DFT results

Within r2SCAN+rVV10 with HSE06 band edges, interstitial P in In7GaP8 (F-43m) (in the growth that favours it most) is found to have a charge-state +1 formation energy (EF at the VB maximum) of 1.66 eV, a charge-state 0 formation energy (EF at the VB maximum) of 2.40 eV and a charge-state -1 formation energy (EF at the VB maximum) of 3.69 eV.